DFT results

At the LC-ωPBE-D3(BJ)/SMD//B3LYP-D4 level, the reaction H2O2 + [Ga(OH)3(NH2)]⁻ → NH3 + [Ga(OH)3(OOH)]⁻ in aqueous solution (1 mol dm⁻³ in pure water, undissociated forms, no explicit solvent) (remark: checked against only a few measurements) shows a Gibbs energy of reaction at 25 °C of -45.2 kJ/mol.
According to ωB97M-V/SMD//B3LYP-D4, the solution-phase reaction S(O)2(OH)(OOH) + Si2H6 → H2SO4 + SiH3(OSiH3) (solvent: water) (1 mol dm⁻³ in pure water, undissociated forms, no explicit solvent) (remark: checked against only a few measurements) has a Gibbs energy of reaction at 25 °C of -524.9 kJ/mol and an electronic energy of reaction of -529.1 kJ/mol.
According to ωB97M-V/C-PCM//B3LYP-D4, the reaction Si(CH3)3(NHSi(OH)3) + HF = Si(CH3)3(NH2) + SiF(OH)3 (aqueous, as written) (1 mol dm⁻³ in pure water, undissociated forms, no explicit solvent) (remark: checked against only a few measurements) has a Gibbs energy of reaction at 25 °C of -73.1 kJ/mol.
At the PBE0-D3(BJ)/SMD//B3LYP-D4 level, the solution-phase reaction H2O2 + GeH2(OH)(SnH3) → H2O + GeH2(OH)(OSnH3) (solvent: water) (1 mol dm⁻³ in pure water, undissociated forms, no explicit solvent) (remark: checked against only a few measurements) shows a Gibbs energy of reaction at 25 °C of -341.7 kJ/mol.
At the LC-ωPBE-D3(BJ)/SMD//B3LYP-D4 level, the aqueous transformation of the reactants HCl and Zn(OH)(OIn(OH)2(H2O))(H2O)2 into the products In(OH)3(H2O) and ZnCl(OH)(H2O)2 (1 mol dm⁻³ in pure water, undissociated forms, no explicit solvent) (remark: checked against only a few measurements) shows a Gibbs energy of reaction at 25 °C of -43.8 kJ/mol.
At the r²SCAN-D4/SMD//B3LYP-D4 level, the aqueous reaction H8N4Si2 (SMILES N[Si]1(N)N[SiH2]N1) + H3PO4 → Si(NH2)2(NHSiH2NH2)(OP(O)(OH)2) (undissociated molecules at 1 mol/L in pure water, no explicit solvent) (remark: checked against only a few measurements) shows a Gibbs energy of reaction at 25 °C of -134.0 kJ/mol.
At the r²SCAN-D4/SMD//B3LYP-D4 level, the solution-phase reaction SiCl4 + HF → HCl + SiFCl3 (solvent: water) (1 mol dm⁻³ in pure water, undissociated forms, no explicit solvent) (remark: checked against only a few measurements; the continuum hydrates HF too weakly) shows a Gibbs energy of reaction at 25 °C of -44.8 kJ/mol.
According to PBE0-D3(BJ)/SMD//B3LYP-D4, the solution-phase reaction CH3C(O)OOH + Si(OH)(PH2)(SiH3)2 → CH3COOH + Si(OH)(PH2)(SiH3)(OSiH3) (solvent: water) (1 mol dm⁻³ in pure water, undissociated forms, no explicit solvent) (remark: checked against only a few measurements) has a Gibbs energy of reaction at 25 °C of -498.8 kJ/mol.